Computed values

PBEsol, quasi-harmonic to first order gives L12 LiAl₃ an orientationally averaged linear TEC α at T = 300 K (GGA-PBEsol) of 18.9 ppm/°C and a mode-averaged Grüneisen parameter at 300 K calculated with the PBEsol functional of 1.58. PBEsol, quasi-harmonic to first order gives gamma-TiAl (P4/mmm) an orientationally averaged linear TEC α at T = 300 K (GGA-PBEsol) of 9.5 ppm/°C, an average linear thermal expansion coefficient from 300 to 1000 K calculated with PBEsol of 10.5 ppm/°C and a mode-averaged Grüneisen parameter at 300 K calculated with the PBEsol functional of 1.41. Experimentally, TiAl (γ, P4/mmm) has a linear thermal expansion coefficient of 11 10⁻⁶/K (polycrystal, 300 K). PBEsol, quasi-harmonic to first order predicts that L12 MgAl₃ has an orientationally averaged linear TEC α at T = 300 K (GGA-PBEsol) of 20.5 ppm/°C and a mode-averaged Grüneisen parameter at 300 K calculated with the PBEsol functional of 1.87.